Simulation summary

Compound & Space group & Case & Theory & Remark & Result \\
\hline
Mg2ZrPt4Ge & P4/mmm & - & HSE06 & - & heat of formation -0.85 eV/atom \\
Ta4NiIr7 & C2/m & - & OFR2 & - & density of states within about 0.4 eV of the Fermi energy 0.576 states/eV per atom \\
PdAuCuIn & Pmmm & - & PBEsol & without LO-TO splitting & maximum zone-center phonon frequency (no LO-TO splitting) 193 cm^-1 \\
MgSnO3 & Cmcm & - & r2SCAN+D3(BJ) & - & average volume per atom 10.7 Å3/atom \\
Ge2As2S5 & P-3m1 & - & r2SCAN+rVV10 & - & heat of formation -0.18 eV/atom \\
B3N2P & I-4m2 & - & GAM & - & second-order elastic constant C33 571.0 GPa; second-order elastic constant C44 292.8 GPa; Poisson's ratio (Hill) 0.121; empirically estimated Vickers hardness 38.68 GPa; longitudinal wave speed c_L in a polycrystal 13.45 km/s; polycrystalline transverse sound velocity 8.831 km/s \\
Pd4InGaAl4 & C2/m & at p = 9 GPa & PBEsol & - & density of states within about 0.2 eV of the Fermi energy 0.243 states/eV per atom \\
Ba3SrSSe3 & Pmmm & - & PET-MAD-S 1.6 (machine-learned potential) & - & heat of formation -2.42 eV/atom \\
BiSbAlS4Cl & Cm & keeping the BiSbAlS4Br lattice & SevenNet-l3i5+D3(BJ) (machine-learned potential) & without LO-TO splitting & maximum zone-center phonon frequency (no LO-TO splitting) 336 cm^-1 \\
BeCu2Cl4 & I-42m & - & HSE06 & - & calculated VBM–CBM gap 4.05 eV \\
CoAl2Cu & P4/mmm & - & r2SCAN+rVV10 & - & net spin moment 0.17 μB per atom \\
Ir2RhCu & I-4m2 & - & PBEsol & without LO-TO splitting & maximum zone-center phonon frequency (no LO-TO splitting) 239 cm^-1 \\